crystal & symmetry & method & valence-band separation Ev1 − Ev2 within the VBM spin channel [eV] \\
\hline
Na₂BiNpSe₄ & P2/m, no. 10 & r2SCAN+rVV10 & 0.08 \\